Calculated properties

- IrAg₂LiCl₈ (P2/m, #10): r2SCAN+rVV10 Ir–Cl nearest-neighbor distance 2.32 Å, Ag–Cl nearest-neighbor distance 2.49 Å, Li–Cl nearest-neighbor distance 2.51 Å